Computed values

SG4 gives the (010) surface plane of Sc<sub>3</sub>SiTe<sub>2</sub> (space group C2/m, no. 12) (12.0 Å thin film) a workfunction of 3.64 eV. r2SCAN gives the (100) surface of YGe (space group Pnma) (3.9 Å film) a workfunction of 2.61 eV.